Cl–Si(111) (one Si–Cl bond per top-layer atom), Ru atom (in O2Ru; bonded to 2 O, and to Cl of the surface) of reacted RuO4 (split into ClO2Ru (with Cl from the slab, on Si) and 2 × O (on Si)), coverage 0.87 per nm²
functional: r2SCAN ΔSCF on r2SCAN+rVV10 geometries
remark: not checked against measurements; other products may be lower; less sure, as electrons probably drifted into a level that the hole pulls down; less sure for a transition metal in a compound
core-level Ru 3d5/2 binding-energy shift (relative to Ru bonded to 4 O in gaseous RuO4): -7.91 eV
final-state (screening) part of the Ru 3d5/2 shift (relative to Ru bonded to 4 O in gaseous RuO4): -3.42 eV